Calculated properties

## isolated Ru atom adsorbed on Cu(100) covered by two pseudomorphic Zn overlayers
r²SCAN+rVV10 results
remark: a lower site may have been missed; probably depends on the cell's size; the added element's arrangement is assumed
d_TS(ad–Zn), shortest, lowest-barrier hop: 2.46 angstrom
transition-state height above the clean surface's topmost atom, for the lowest-barrier hop: 1.35 angstrom
net Bader charge at the saddle point of the lowest-energy hopping path: -0.24 e
abs(μ_spin) on the adatom (Hirshfeld, easiest-hop saddle): 1.90 μ_B